Computed values

Within r²SCAN with spin–orbit coupling, FeNiRhIr (Pmm2) is found to have a magnetic anisotropy constant of 1.02 MJ/m³ and a magnetic anisotropy energy of 0.16 meV per magnetic atom.
Cr₂FeRh₉ (P4/mmm) was studied in r²SCAN with spin–orbit coupling, where its orbital moments (spins along c, Cr) equals 0.008 μB, its orbital moments (spins along c, Fe) equals 0.061 μB, its orbital moments (spins along a, Cr) equals 0.004 μB and its orbital moments (spins along a, Fe) equals 0.063 μB.
The 193Ir Mössbauer spectrum of K4RhIr3S8 (R-3m) was studied in r2SCAN meta-GGA, where its quadrupole splitting (Ir) equals 1.55 mm/s, its field gradient Vzz (Ir) equals 10.0 ×10²¹ V/m² and its field gradient's asymmetry (Ir) equals 0.18.
Within r2SCAN meta-GGA, La₅FePb₃ (P6₃/mcm) is found to have a Curie temperature of 522 K, a mean field temperature of 696 K, a Curie Weiss temperature of 696 K and a magnon bandwidth of 242 meV.
Fe3PtAl4 (Pmmm) was studied in r2SCAN meta-GGA, where its field gradient Vzz (Pt) equals 20.9 ×10²¹ V/m² and its field gradient's asymmetry (Pt) equals 0.43.
Co₄PtIn₅ (P4/mmm) was studied in r2SCAN meta-GGA, where its field gradient Vzz (Pt) equals 1.95 ×10²¹ V/m² and its field gradient's asymmetry (Pt) equals 1.
Within r2SCAN meta-GGA, PtP₂O₇ (P2₁/c) is found to have an electron polaron mass of 1.4 m_e and a hole polaron mass of 3.5 m_e.
Within r2SCAN meta-GGA, the Mössbauer signal from 193Ir nuclei in V₃Ir₂Pt (P4/mmm) is found to have a quadrupole splitting (Ir) of 1.90 mm/s, a field gradient Vzz (Ir) of 12.3 ×10²¹ V/m² and a field gradient's asymmetry (Ir) of 0.00.
Cs₃BP₂ (C2/c) (absolute temperature 300 K) was studied in r²SCAN+rVV10, where its four phonon percent of heat carrying phonons scattering equals 15 and its tunnelling percent of conductivity equals 17.
Sr₂Ga (C2/m) was studied in r2SCAN meta-GGA, where its states at Fermi level equals 0.53 per eV per atom and its unenhanced Sommerfeld coefficient equals 3.72 mJ/(mol K²).
Within r²SCAN with HSE06 band edges, In-site Al (Al_{In}) in rhombohedral In₂O₃ (optimal growth conditions for forming the defect) is found to have a formation energy with Fermi level in mid gap of 0.93 eV.
Within HSE06 with spin–orbit coupling, Ba5Sb2O2 (P4/mmm) is found to have a undoped Seebeck coefficient with scattering by density of states (300 K) of 103 μV/K.